formula & space group & system & functional & E_form [eV/atom] \\
\hline
SrIrRhB2 & I-4m2 & - & r2SCAN & -0.6 \\
CsRbPb2F6 & Pm & - & PET-MAD-S 1.6 (machine-learned potential) & -2.7 \\
Pd3CoFe2 & P2/m & - & PET-OMat-S (machine-learned potential) & 0.0 \\
Al4BNSb4 & R3m & - & PBEsol & 0.1 \\
ordered Sr0.5Ca0.5O & P4/mmm & 3/3 superlattice & r2SCAN & -3.1 \\
ordered Al0.5In1.5O3 & R3 & - & r²SCAN+rVV10 & -2.2 \\
TaCaNO2 & P4mm & - & MS0 & -2.4 \\
Ti2ZrPb3O9 & P4mm & - & HSE06 & -2.4 \\
GaInZnTeS3 & P1 & - & HSE06 & -0.7 \\
Nb5C2N3 & P-6m2 & - & HSE06 & -0.9 \\
Ti2Nb3HfN6 & P3m1 & - & r²SCAN+SOC & -1.6 \\
Ge4MgSSe4 & R3m & - & SOGGA11 & -0.4 \\
ZnIrNb & P-62m & - & PBEsol & -0.4 \\
ZnPd2V & P4/mmm & - & PBEsol & -0.4 \\
CdPb4Te5 & I4/mmm & - & PBEsol & -0.3 \\
Ga3Cs3Sb2AsH3 & R3 & - & PBEsol & -0.4 \\